Calculated properties

HSE run on HfO2 (space group Pca21), In on Hf's site, charge +1, spin 1, about C1 symmetry, nucleus: Hf with 7 O at 2.03 to 2.18 Å, 3.16 Å from the atom with the most spin (remark: a lower, rearranged state exists; the electron may be partly the host's own; the isotropic part lacks core polarization) finished: isotropic hyperfine coupling constant of ¹⁷⁷Hf = -14.2 MHz, ¹⁷⁷Hf dipolar HFC A_dip (A∥ = A_iso + 2A_dip) = 0.37 MHz
HSE run on corundum (aluminum(III) oxide), Al-site Os, charge +2, spin 3/2, about C3 symmetry, nucleus: Al with 6 O at 1.84 to 1.98 Å, 3.52 Å from the atom with the most spin, mean of 3 alike (remark: the isotropic part lacks core polarization) finished: principal ²⁷Al hyperfine coupling of smallest magnitude = 0.86 MHz, ²⁷Al principal hyperfine constant A_ii (middle in magnitude) = 0.95 MHz, largest-magnitude principal value of the ²⁷Al hyperfine tensor = 2.71 MHz
ωB97M-V//ωB97X-D3(BJ) run on gas-phase dissociative electron attachment e⁻ + ScCp2H → ScCp2 + H⁻ (remark: not checked against measurements) finished: 0 K thermochemical threshold energy = 2.09 eV
r2SCAN+rVV10 run on α-cristobalite SiO2(101) terminated by 4.9 non-geminal single silanol groups per nm², reaction O-SnMe(NMe2)2* + O3 → O-Sn(NMe2)2(OOOMe)* (oxidant's insertion; following O-H* + SnMe(NMe2)3 → O-SnMe(NMe2)2* + HNMe2; the grafted Sn is bonded to one O of the surface), 1.63 nm² cell (remark: not checked against measurements; the surface has already gained unpaired spins) finished: E_ads of the unreacted molecule (negative = bound) = -1.26 eV
r²SCAN run on amorphous In-Ga-Zn oxide (In:Ga:Zn = 2:3:1), O atom (bonded to 3 In and 1 Zn; 2.81 Å from the defect) at an O vacancy (charge +2; the missing O was bonded to 2 In, 1 Ga and 1 Zn; nearest metals In at 2.1 Å, Ga at 2.2 Å, In at 2.3 Å, Zn at 2.6 Å and In at 3.2 Å) (remark: not checked against measurements; a learned potential made the glass; without the cell's charged background, about 0.2 eV higher per unit of positive charge; with the core hole its sign may differ) finished: O 1s BE shift (initial state only) vs. mean O BE of the defect-free film = -0.22 eV, initial-state O 1s core-level binding energy shift relative to the same atom in the defect-free structure = 0.04 eV
binary-encounter-Bethe (BEB) theory on G0W0 levels//ωB97X-D3(BJ) run on gaseous AsFBr2, name: dibromofluoroarsine (remark: not checked against measurements) finished: total electron ionization cross section at 100 eV = 12.1 Å², total electron ionization cross section at 200 eV = 9.41 Å², total electron ionization cross section at 500 eV = 5.43 Å², total electron ionization cross section at 1000 eV = 3.26 Å²
r²SCAN run on Ge at the Σ11 (113)[1-10] symmetric tilt grain boundary in bcc Mo, substituting on the most open Mo site, one solute atom per 0.99 nm² (remark: this method missed its lab check) finished: impurity segregation energy with respect to the substitutional position in bulk Mo (negative = attractive) = -0.04 eV
LAK on r2SCAN geometries run on amorphous indium-gallium oxide (2:1 In:Ga), O atom (bonded to 2 In and 1 Ga; to 2 In and 2 Ga without the defect; 2.13 Å from the defect) at an O vacancy holding one H (charge +1; as H on metal; the missing O was bonded to 3 In and 1 Ga; nearest metals In at 2.2 Å, In at 2.2 Å, In at 2.2 Å, Ga at 2.3 Å and Ga at 4.0 Å) (remark: such values missed their lab check; a learned potential made the glass) finished: NQCC C_Q for ¹⁷O = 5.03 MHz
RPBE on r2SCAN geometries run on excess Re atom in non-crystalline Ru50Zr50, relaxed from the largest voids, mean over sites (remark: not checked against measurements; a learned potential made the glass) finished: incorporation energy with respect to bulk Re = 0.75 eV, insertion energy at the transition state of the easiest hop, with respect to bulk Re = 1.74 eV
r2SCAN on HSE06 geometries run on monoclinic zirconium(IV) oxide, La–Cl complex (La(Zr)–Cl(O)), charge -1, spin 1/2, on the O site with 3 Zr at a mean 2.09 Å, about C1 symmetry, nucleus: Cl with 2 Zr at 2.46 to 2.49 Å, 2 O at 2.60 to 2.67 Å and 1 La at 2.78 Å, part of the defect, 2.49 Å from the atom with the most spin (remark: the isotropic part lacks core polarization; in a test radical the isotropic part was over 25% off the all-electron value) finished: ³⁵Cl isotropic hyperfine coupling constant = -1.41 MHz, axial part b of the chlorine-35 hyperfine interaction (where A∥ = a + 2b) = -0.22 MHz
r2SCAN on HSE06 geometries run on bixbyite In2O3 (space group Ia-3), Al on In's site next to N on O's site, charge 0, spin 1/2, on the In site with 6 O at a mean 2.18 Å, about C1 symmetry, nucleus: O with 4 In at 2.16 to 2.21 Å, 2.86 Å from the atom with the most spin (remark: in a test radical the isotropic part was over 25% off the all-electron value) finished: isotropic ¹⁷O HFCC = -11.1 MHz, anisotropic ¹⁷O hyperfine coupling constant b (A∥ = a + 2b) = -6.87 MHz
LAK on r2SCAN geometries run on amorphous Ga2O3, O atom (neighbours Ga at 1.85 Å (which has 5 O), Ga at 1.89 Å (5 O), Ga at 1.97 Å (4 O); 2.64 Å from the defect) at interstitial H (charge -1; as H on metal; nearest metals Ga at 1.6 Å, Ga at 2.5 Å, Ga at 3.0 Å, Ga at 3.2 Å and Ga at 3.3 Å) (remark: such values missed their lab check; a learned potential made the glass; usually not the lowest form at this charge; includes a lasting rearrangement of the glass) finished: NQCC C_Q for ¹⁷O = 4.73 MHz, η (EFG) = 0.02
DFT-LDA run on Al- and V-codoped o-HfO2 (Pca2₁), Al at 9.38% and V at 9.38% of the cation sublattice, stress-free, one quasi-random Hf26Al3V3O64 cell, single domain, axis 1 the long one and 3 along the polarization as counted from fluorite (remark: not checked against measurements) finished: piezoelectric tensor component d31 = -1.5 pm/V, piezoelectric tensor component d32 = -5.5 pm/V, piezoelectric tensor component d15 = -9.9 pm/V, piezoelectric tensor component d24 = 7.0 pm/V
PBEsol on rescaled r2SCAN geometries run on Rh (space group Fm-3m), free-standing 1.21 nm thick (110) film, 9 atomic layers, with 9.8 N atoms/nm² adsorbed in an ordered layer on the top face (remark: this method missed its lab check on elements' work functions) finished: average work function of the top and bottom surfaces = 4.99 eV
r²SCAN run on ruthenium monosilicide (space group Pm-3m), Si-site Os finished: net Bader charge of osmium = -0.01 e, atomic magnetic moment of osmium = 1.49 μ_B, relaxation volume = 6.3 Å³, shortest osmium-ruthenium distance = 2.57 angstrom, shortest osmium-silicon distance = 2.92 angstrom
HSE run on wurtzite aluminium nitride, Hf–C complex (Hf(Al)–C(N)), in its lowest form at each charge (remark: not checked against measurements) finished: relaxation volume in charge state 0 = 11.1 Å³, strain derivative of the formation energy in charge state 0 under tensile biaxial strain in the (001) plane = -313 meV/%, strain derivative of the defect formation energy under uniaxial tension along [100], charge state 0 = -111 meV/%
PBEsol on r2SCAN+rVV10 geometries run on unsupported 16-cation-layer (011) slab cleaved from ferroelectric o-Hf0.5Zr0.5O2 (Pca21), polar axis c, Hf and Zr in alternate planes, bare (remark: not checked against measurements; unsure, as the film's gap is nearly or fully closed in r2SCAN+rVV10; includes the effect of the field from its faces' net charge; it may have no barrier to the lower form; only metastable) finished: slab energy in excess of the bulk crystal divided by the total area of both surfaces = 1.915 J/m^2, energy difference E − E_m (m: bulk monoclinic P21/c phase) = 335.2 meV per cation
LAK on r2SCAN geometries run on amorphous mixed oxide of indium, gallium and zinc in the atomic proportions 3:1:2, O atom (bonded to 2 In and 2 Zn; 3.06 Å from the defect) at an O vacancy (charge +2; the missing O was bonded to 2 In and 1 Zn; nearest metals Zn at 2.2 Å, In at 2.6 Å, In at 2.6 Å, Zn at 2.9 Å and In at 3.1 Å) (remark: such values missed their lab check; a learned potential made the glass) finished: NQCC C_Q for ¹⁷O = -2.10 MHz
r2SCAN on HSE06 geometries run on hexagonal lanthanum sesquioxide (space group P-3m1), Zr–N complex (Zr(La)–N(O)), charge +3, spin 1/2, on the O site with 4 La at a mean 2.39 Å, about C1 symmetry, nucleus: La with 7 O at 2.31 to 2.94 Å and 1 N at 2.70 Å, 2.7 Å from the atom with the most spin (remark: the isotropic part lacks core polarization) finished: A_iso(¹³⁹La) = 38.6 MHz, anisotropic ¹³⁹La hyperfine coupling constant b (A∥ = a + 2b) = 15.0 MHz
rev-vdW-DF2//r2SCAN+rVV10 run on 4H-SiC(0001) surface terminated by one F on every topmost Si atom, etch step (*C)3SiF + F(g) → (*C)2SiF2 + *C• (F• breaking the Si-C back bond, from the Si side), 0.98 nm² cell (remark: not checked against measurements; on the hexagonally stacked one of this polytype's two terraces) finished: adsorption energy E_ads prior to reaction, with negative values for exothermic adsorption = -0.12 eV, ΔE_rxn (separated reactants → product) = -1.54 eV
r2SCAN+rVV10 run on Ti-substituted Hf0.25Zr0.75O2 with the tetragonal P42/nmc structure and an Ti cation fraction of 3.12%, stress-free, one quasi-random Zr24Hf7TiO64 cell finished: effective CN of Ti = 4.1, average bond distance of Ti to its bonded neighbors = 1.881 angstrom, effective CN of Zr = 6.6, average bond distance of Zr to its bonded neighbors = 2.151 angstrom, effective CN of Hf = 6.7, average bond distance of Hf to its bonded neighbors = 2.143 angstrom
GGA-PBEsol run on NiAl (space group Pm-3m), randomly placed Si atoms on Al sites, 11.8 per 100 lattice sites, or 24% of the Al sites finished: theoretical density = 6.20 g/cc, (V − V_perfect)/V_perfect at equal number of lattice sites (uncertainty ≥ 0.5 pp) = -1.5 %
r²SCAN run on regular Si-Si bond with added H and OH near the interface of SiO2 on Si0.75Ge0.25(001) strained to Si, 1.6 Å into the Si0.75Ge0.25 from interface 1 (remark: one site in one model; a lower structure may be missing; its depth differs with its charge; not checked against measurements) finished: passivation reaction energy (negative if exothermic) exchanging atoms with H2 molecules and O2 molecules at a Fermi level at mid-gap of Si0.75Ge0.25 = -2.81 eV, passivation reaction energy (negative if exothermic) from H2O (Fermi level at mid-gap of Si0.75Ge0.25) = -0.33 eV
RPBE ΔSCF on r2SCAN+rVV10 geometries run on clean (0001) surface of cobalt, C atom (bonded to H, 2 C and Ru, and to Co of the surface) of intact adsorbed RuCp2, coverage 1.19 per nm² (remark: its lab check passed, but had no case like this; partly dissociated, with a bond stretched by over 18%; at best metastable, as a reacted form is lower) finished: BE(C 1s) relative to the Fermi edge with single-line experimental calibration = 284.21 eV
DD-PBE0 on r2SCAN geometries run on excess Rh atom in non-crystalline La2O3, charge +2, Fermi level at mid-gap, mean over cells' lowest sites (remark: not checked against measurements; a learned potential made the glass; the glass settled further in some cells) finished: solution energy relative to a free Rh atom = -3.45 eV
r2SCAN ΔSCF on HSE06 geometries run on non-crystalline Al2O3 layer over a non-crystalline InGaZnO4 underlayer, Al atom (bonded to 3 O at 1.78 to 1.79 Å and 2 F at 1.88 to 1.92 Å; bonded to the added F; 3.6 Å into the amorphous Al2O3 from the interface) at an O vacancy with added 2 F (charge 0; 2.3 Å into the amorphous Al2O3 from the interface) in a stack (remark: atoms' shifts narrowly missed their lab check; one small model of the interface; the frozen core made Al's shifts 12% off in test molecules) finished: XPS binding-energy shift of Al 2p from the same atom's defect-free value = 1.03 eV
HISS run on alpha-gallium mononitride, vacancy–Zn complex (v(Ga)–Zn(Ga)), net spin 0 μB at charge 0 and 1 μB at charge -1, in a metastable form at charge -1 (remark: the same atoms are lower as another defect; this method missed its lab check) finished: acceptor ionization energy (-/0) = 2.39 eV, (-/0) level's depth below the conduction band minimum = 1.67 eV
LC-ωPBE-D3(BJ)/SMD//B3LYP-D4 run on Si–Si bond rupture in aqueous medium with HF2⁻ as the etching species (silicon represented by the cluster SiF3–SiH(SiH3)2), 3 further explicit waters, etchant at 1 mol/L, associative path (remark: this method missed its lab check) finished: free energy of activation ΔG_act (25 °C, max. rise from reactants or any prior minimum) = 68.0 kJ mol⁻¹, log10 of the Eyring rate constant per bond (s⁻¹) at 25 °C and 1 M etchant = 0.9
DD-RSH-CAM run on alpha-quartz germanium(IV) oxide (space group P3121), Ge-site Pt (remark: not converged with the cell's size; spin-orbit coupling matters here, and is left out; less sure for a partly filled d or f shell; the carriers may be the host's own; a charge may not be stable; the host's gap may be too wide) finished: (2+/4+) level relative to the valence band maximum = 2.15 eV, (2+/4+) level's depth below the conduction band minimum = 6.23 eV
RPBE run on Sb at the Mo(110)/TiN(001) coincidence interface, one solute atom per 0.84 nm², matched at 12:10 surface cells, rotated by 26.2°, TiN strained by -1.9% and -4.1% (remark: the same calculation in r2SCAN missed its lab check; an idealized interface, with no sites tried inside the TiN; the fracture surfaces are metastable) finished: change in ideal work of separation per segregant atom, Rice-Wang thermodynamic model, segregant on the TiN fracture surface (negative if embrittling) = 0.53 eV
r²SCAN run on copper (space group Fm-3m), substitutional Co-F pair (both on Cu sites), 108-site supercell, 2.09 Å apart, on lattice sites 2.53 Å apart, sharing 4 host neighbours finished: relaxation volume change ΔV_rel on pairing = 0.2 Å³, largest shift in position of any host atom = 0.07 angstrom, net Bader charge of cobalt = 0.33 e, shortest cobalt-copper distance = 2.51 angstrom, distance of the cobalt atom from its nominal lattice position = 0.02 angstrom, net Bader charge of fluorine = -0.75 e
DFT-LDA run on perovskite BaTiO3 with 2 In substituting for Ti and 1 O vacancy per 8 formula units, lowest arrangement found, stress-free, space group P1, pseudocubic axes a ≤ b ≤ c (remark: the same calculation in PBEsol on the r2SCAN+rVV10 structure missed its lab check) finished: electronic dielectric constant along a = 5.45, clamped-ion permittivity along the b axis = 5.45, high-frequency relative permittivity parallel to the c axis = 5.24